Within r2SCAN, chalcopyrite TlCuS2 is found to have a single-crystal elastic constant C11 of 82.1 GPa, a single-crystal elastic constant C12 of 56.2 GPa, a single-crystal elastic constant C13 of 55.2 GPa, a single-crystal elastic constant C33 of 81.6 GPa, a single-crystal elastic constant C44 of 34.5 GPa and a single-crystal elastic constant C66 of 33.4 GPa.